DFT results

With HSE, we obtain for Gd–Ti co-doped polar o-phase Hf₀.₅Zr₀.₅O₂ (Pca2_1) with Gd on 6.25% and Ti on 3.12% of cation sites, compensated by vacancies on 1.56% of O sites (zero stress, single Zr₁₅Hf₁₄Gd₂TiO₆₃ SQS, single domain, axis 1 ∥ long axis, axis 3 ∥ P (fluorite reference)) (remark: not checked against measurements) a piezoelectric constant e31 of -3.32 C/m², a piezoelectric constant e32 of -2.20 C/m², a piezoelectric constant e15 of -0.42 C/m² and a piezoelectric constant e24 of 0.53 C/m².